Calculated properties

Fe3Mn13 [Amm2] ((100) plane strained biaxially by +2.4%) was studied in DFT-PBEsol (remark: doubtful), where its magnetic moment equals 0.06 μB per atom.
Within DFT-PBEsol, Fe2Si [P-3m1] (-1% biaxial strain in the (0001) plane) is found to have a density of states within about 0.2 eV of the Fermi level of 0.582 states/eV per atom, a spin polarisation near the Fermi level of 53.87 %, a largest spin moment on one atom of 2.505 μB, a magnetocrystalline anisotropy (positive for an easy axis) of -0.034 meV/atom, a magnetocrystalline anisotropy per volume (positive for an easy axis) of -0.531 MJ/m³ and an orbital moment of the most magnetic element of 0.015 μB.
Within rMS-RPBEl, PtPd2Au [P4/mmm] (+1% biaxial strain in the (001) plane) is found to have a volume of 15.4 Å³ per atom.
Mn2GeCl6 [P-31m] was studied in TASK (remark: doubtful), where its electron effective mass equals 4.57 electron masses.